Calculated properties

monoclinic IrPtAl4 (C2/m, monoclinic) by MS0 => N(E) within ~0.2 eV of E_F 0.245 states/eV per atom
trigonal Sr2OsO6 (P-3, trigonal) by EV93 (remark: doubtful) => hole effective mass m_h* harmonically averaged over directions 2.050 m_e